With r²SCAN+rVV10, we obtain for the reaction [C7H17NO2Si]H* + MoCl5 → [C7H17NO2Si]MoCl4* + HCl at a full inhibitor layer of (3-aminopropyl)triethoxysilane (bound by APTES + H* → SiC7H18NO2* + C2H6O; 1.4 per nm²) on amorphous SiO2 film surface with an areal OH density of 4.1/nm² (1.45 nm² supercell) (remark: not checked against measurements; an unconfirmed saddle; one patch of a glass that a learned potential made; the slab has a lower form) a transition-state energy relative to the separated reactants of -0.18 eV and an activation barrier from the adsorbed state of 0.48 eV.